DFT results

BEEF-vdW on rev-vdW-DF2 geometries gives an ordered monolayer of the carboxylic acid C12H24O2 (R-COOH → RCOO* + H*, R = undecyl, H* on a surface anion) on unpassivated (110) face of rutile-structured SnO₂ (areal density 3.11 nm⁻², 2-molecule supercell) (remark: this kind of calculation missed its lab check; sensitive to the slab's thickness; such changes were mostly too negative) a vacuum level shift ΔE_vac on coating, excluding band bending of -1.67 eV.